First-principles data

1. KMgBr₂Cl (P2₁/m): r²SCAN+rVV10 electron effective mass 0.36 m0
2. Ca3NbN3 (Cmcm): DFT (r2SCAN) electron effective mass 0.63 m0
3. Y₂O₂(CO₃) (yttrium oxycarbonate) (C2/c): DFT (r2SCAN) electron effective mass 1.20 m0
4. Cs₂N₂Te (R3̄m): r²SCAN+rVV10 electron effective mass 1.50 m0